Computed values

Ge6SSeTe4 (P3m1); rVV10; CBM effective mass 0.26 m_e
Mg3STe2 (P-3m1); WC; CBM effective mass 0.25 m_e
AgMnAlTe3 (Cm); TM (remark: not the ground state; doubtful); CBM effective mass 0.66 m_e
K2RuO2Cl4 (I4/mmm); DFT-PBEsol (remark: doubtful: two programs disagree under PBEsol); CBM effective mass 9.26 m_e
Sb3O4Br (P4/mmm); DFT (r2SCAN); CBM effective mass 0.27 m_e
HfSnS2Se2 (Imm2); MS0; CBM effective mass 0.17 m_e
Li3NbO4 (I-42m); hybrid DFT (HSE06); CBM effective mass 2.23 m_e
CdHgSSe (P3m1); AK13; CBM effective mass 0.13 m_e
Na5PS (P4/mmm); PBEsol+D3; CBM effective mass 0.14 m_e
In3GaSe3S (Cm); DFT (LDA); CBM effective mass 0.08 m_e
CaGeIn4O8 (R3m); TM; CBM effective mass 1.56 m_e
SrSnS2 (Cm); hybrid DFT (HSE06); CBM effective mass 0.20 m_e